* La2GeI2 (P-3m1): r²SCAN+rVV10 mean conduction-band effective mass parallel to the layers 0.31 m_0